With r²SCAN, we obtain for RaRh2Ge2 [I4/mmm] an energy of formation of -0.75 eV/atom.
With r²SCAN+rVV10, we obtain for Hf2GaSb3 [P-4m2] an energy of formation of -0.54 eV/atom.
With r²SCAN+rVV10, we obtain for antiperovskite YPd3B an energy of formation of -0.62 eV/atom.
With rev-vdW-DF2, we obtain for SrSeO3 [P21/m] an energy of formation of -2.02 eV/atom. Experimentally, SrSeO3 (phase not stated) has a formation enthalpy of -250.4 kcal/mol (298 K).
With r²SCAN, we obtain for Ga2AlP3 [Cmc21] an energy of formation of -0.59 eV/atom.
Calculations on Sr2PdAu [Fm-3m] with r²SCAN yield an energy of formation of -0.66 eV/atom.
Calculations on ordered Ba0.5Sr0.5Te [R-3m] with r²SCAN+rVV10 yield an energy of formation of -2.07 eV/atom.
Calculations on Ra3Pd8 [R3m] with r²SCAN yield an energy of formation of -0.38 eV/atom.
Calculations on Tl2Ag2SiS4 [Ibam] with r²SCAN+rVV10 yield an energy of formation of -0.52 eV/atom.
With optB88-vdW, we obtain for Sc2CCl2 [R-3m] an energy of formation of -1.80 eV/atom.
With r²SCAN+rVV10, we obtain for PbAcI [P-3m1] an energy of formation of -1.04 eV/atom.
With r²SCAN+rVV10, we obtain for LaGeI [P-3m1] an energy of formation of -1.29 eV/atom.